Crystal & Space group & System & Theory & Remark & E_form [eV] \\
\hline
Mg5Pt4Zn4 intermetallic & P-1 & neutral Pt-on-Zn antisite defect (Pt_Zn), 26-atom supercell, referenced to the pure elements & PET-MAD-S 1.6 (machine-learned potential) & - & -0.30 \\
MgSc2InN (magnesium scandium indium nitride) & P4/mmm & neutral In-on-Sc antisite defect (In_Sc), 30-atom supercell, referenced to the pure elements & BEEF-vdW & doubtful: it includes the strain energy of another functional's geometry & 2.96 \\
magnesium orthotitanate (Mg2TiO4) & Pbam & neutral Mg-on-Ti antisite defect (Mg_Ti), 28-atom supercell, referenced to the pure elements & r2SCAN+D3(BJ) & - & 7.15 \\
GeN4Si2 & P21/m & neutral N vacancy (V_N) (site 2 of 4), 28-atom supercell, referenced to the pure elements & r²SCAN & - & 4.01 \\